HSE06 (partly with r2SCAN force constants) + T-matrix and Boltzmann transport predicts that C in an interstitial position in zinc-blende boron monophosphide [F-43m, no. 216] (neutral, 1e20 defects/cm³) (remark: the same calculation in r2SCAN missed its lab check; from a small supercell, whose images affect the defect strongly) has a reduction of the lattice thermal conductivity at 300 K of 75 % and an added thermal resistivity at 300 K of 5.6 m K/kW.
HSE06 on r2SCAN geometries gives an O atom (bonded to 4 Zn; 3.80 Å from the defect) at interstitial H (charge -1; as a hydroxyl; nearest metals In at 2.6 Å, Zn at 2.7 Å, In at 2.7 Å, Zn at 2.9 Å and Zn at 2.9 Å) in amorphous indium-zinc oxide (1:3 In:Zn) (remark: such values missed their lab check; a learned potential made the glass; it may ionize in a larger cell; metals trap two of the electrons, and in HSE06 such forms are almost never as stable as charge +1; includes a lasting rearrangement of the glass) a quadrupole coupling C_Q of ¹⁷O of 2.42 MHz.
r2SCAN+rVV10 predicts that an In atom (in C5H8InO3; bonded to 3 O, and to 3 O of the surface) of the adsorbed product of the step O-In(acac)2* + H2O → O-In(OH)(acac)* + Hacac (earlier: In(acac)3 binds at O-H and loses acac as Hacac) on amorphous InGaZnO$_4$ with 6.9 OH groups/nm² (coverage 0.86 per nm²) (remark: one small patch, and a learned potential made the glass; the surface is metastable, as it has a lower form; the product may have lower forms) has a shortest bond length In-O of 2.13 Å, a longest bond length In-O of 2.15 Å, a shortest bond length In-O (to the surface) of 2.11 Å, a longest bond length In-O (to the surface) of 2.27 Å and a height above the adsorbate-free surface's top heavy atom of 0.1 Å.
rev-vdW-DF2 predicts that the reaction H2O* + O* → 2 OH* on Al-terminated D023-ZrAl3(110) (remark: the barrier may be too low, as DFT didn't follow the whole path) has a O-H distance in the transition state (breaking bond) of 1.29 Å, a H-O distance in the transition state (forming bond) of 1.20 Å, a magnitude of the transition state's imaginary frequency (rigid slab) of 825 cm-1, a net Bader charge on the adsorbate in the transition state of -1.78 e and a zero-point correction to the forward barrier of -0.11 eV.
PBEsol ΔSCF on r2SCAN geometries gives an added O atom (bonded to 4 Ta at 2.04 to 2.10 Å; 3.3 Å into the electrode from the electrode's outer plane) at interstitial O (3.3 Å into the electrode from the electrode's outer plane) in a stack of amorphous SiO$_2$ film with TaN(001) top and bottom electrodes and 4.0 × 10¹⁴ cm⁻² of extra oxygen (remark: atoms' shifts narrowly missed their lab check; one small model of the interface; includes a wider rearrangement of the stack; the shift's zero is unsure by a few tenths of an eV; includes this model's interface dipole) a core-level O 1s binding-energy shift (relative to the mean line 3 to 5.5 Å from the metal in the amorphous SiO2 without the defect) of -1.05 eV, an initial-state part of the O 1s shift (relative to the mean line 3 to 5.5 Å from the metal in the amorphous SiO2 without the defect) of 0.96 eV and a final-state (screening) part of the O 1s shift (relative to the mean line 3 to 5.5 Å from the metal in the amorphous SiO2 without the defect) of -2.01 eV.
LAK with a full core hole on r2SCAN geometries predicts that an O atom (of a hydroxyl; neighbours Zn at 1.95 Å (which has 4 O), Zn at 1.97 Å (4 O), Zn at 2.03 Å (4 O); H at 1.028 Å; 1.03 Å from the defect) at interstitial H (charge +1; as a hydroxyl; nearest metals Zn at 2.3 Å, Zn at 2.4 Å, Zn at 2.6 Å, Zn at 2.6 Å and Zn at 2.6 Å) in amorphous indium-zinc oxide (1:2 In:Zn) (1 eV broadening, energy scale calibrated to ZnO's measured peak) (remark: not checked against measurements; a learned potential made the glass) has a peak cross-section of the O K-edge absorption (1st of 2 peaks) of 0.96 Mb and a peak cross-section of the O K-edge absorption (2nd of 2 peaks) of 1.35 Mb.
PBEsol on r2SCAN geometries gives dissolved Ge in TiSi [Pnma] (rich limits set by the pure elements or spontaneous vacancies, ignoring other compounds) (remark: not checked against measurements) an equilibrium activation energy of diffusion as an interstitial, from its most stable site (Ti-rich) of 7.26 eV and an equilibrium activation energy of diffusion as an interstitial, from its most stable site (Si-rich) of 5.55 eV.
G0W0@ωB97X-D3(BJ)//ωB97X-D3(BJ) gives gaseous NbI3 (name: niobium triiodide) (remark: not checked against measurements) a binding energy of occupied level 13 (counted from the highest, with levels of like energy grouped) of 21.3 eV.
LDA on r2SCAN+rVV10 geometries predicts that a shorted capacitor with a tetragonal PbTiO$_3$ (001) ferroelectric layer (P4mm) on SrRuO$_3$(001) with SrO termination and under Al(001) (17 cation planes thick, ending in TiO2, cubic perovskite SrRuO3 and fcc Al strained to fit the film, abrupt single-domain model, polarized away from the top interface, reached by spontaneous reversal from the opposite polarity) (remark: not checked against measurements; an electrode reconstructed; carriers spilled into the film in r2SCAN+rVV10, so barriers and fields reflect a pinned band edge, not the interface) has an out-of-plane electric field in the film (negative if it opposes the polarization) of 0.0 MV/cm.
HSE06 on r2SCAN geometries gives an In atom (bonded to 6 O; to 7 O without the defect; 3.74 Å from the defect) at an O vacancy with one H 2.3 Å away (charge -1; as H on metal; the missing O was bonded to 1 In and 2 Zn; the metals nearest to the vacant site are Zn at 1.5 Å, Zn at 1.6 Å, In at 1.8 Å, In at 3.0 Å and In at 3.7 Å) in amorphous indium-zinc oxide (5:1 In:Zn) (remark: such values missed their lab check, which had only other elements; a learned potential made the glass; it may ionize in a larger cell; metals trap two of the electrons, and in HSE06 such forms are almost never as stable as charge +1) a quadrupole coupling C_Q of ¹¹⁵In of 242 MHz.
PBE0-D3(BJ)/SMD//B3LYP-D4 gives Si–C bond cleavage by aqueous F⁻ in the low-k organosilicate cluster model SiF$_3$-CH$_3$ (6 further explicit waters, etchant at 1 mol/L, associative path) (remark: this method missed its lab check) a Gibbs energy barrier at 25 °C (largest rise from the reactants or any minimum reached first) of 120.6 kJ/mol and a log10 of the Eyring rate per bond in s⁻¹ (25 °C, 1 mol/L of etchant) of -8.3.
r2SCAN on HSE06 geometries gives a Be substitutional in cubic diamond (carbon) (charge 0, spin 1, about Cs symmetry, nucleus: C with 4 C at 1.54 Å, 4.45 Å from the atom with the most spin, mean of 2 alike) (remark: in a test radical the isotropic part was over 25% off the all-electron value) an isotropic ¹³C hyperfine coupling a of 4.56 MHz and an axial ¹³C hyperfine coupling b (A∥ = a + 2b) of 1.44 MHz.
r2SCAN with HSE06 band edges gives a Ni substitutional on Nb in B-diniobium pentoxide [C2/c, no. 15] (remark: less sure for a partly filled d or f shell; the host's gap is unsure; this method missed its lab check) a transition level above valence band (+3/+2) of 0.82 eV and a transition level below conduction band (+3/+2) of 3.24 eV.
LAK on r2SCAN geometries gives an O atom (bonded to 4 Zn; 3.07 Å from the defect) at an O vacancy holding one H (charge +1; as H on metal; the missing O was bonded to 1 Ga and 2 Zn; nearest metals Ga at 1.7 Å, Zn at 1.9 Å, Zn at 2.1 Å, Ga at 3.2 Å and Zn at 3.2 Å) in amorphous gallium-zinc oxide (1:5 Ga:Zn) (remark: such values missed their lab check; a learned potential made the glass) a quadrupole coupling C_Q of ¹⁷O of -1.96 MHz.
r2SCAN + T-matrix predicts that an Ag substitutional on Si in 4H-carborundum [P6$_3$mc, no. 186] (4H polytype, hexagonal (h) Si site, charge -1, 2 unpaired electrons) (remark: not checked against measurements; the defect's scattering is probably a little low; a charged defect's resonance can depend on the cell's size; leaves out scattering by the defect's spin or reorientation; rough, as its electronic state depends on the k-points; the force constants are rough; sensitive to a small gap between the defect's levels) has a lowest resonant phonon-scattering frequency (sharp or broad, from the scattering phase shifts) of 3.1 THz.
LAK on r2SCAN geometries predicts that InGaZnO4 (R3m) with S on 2.78% of the O sites (1.4×10²¹ cm⁻³) (crystal with Ga and Zn in separate layers, periodic array of neutral dopants, site beside 1 Ga and 3 Zn, at the undoped r2SCAN lattice, site symmetry m, no spin-orbit coupling) (remark: not checked against measurements; another form is close in energy, and other methods may prefer it) has a computed gap between the doped cell's filled and empty bands (at the sampled k-points) of 1.844 eV.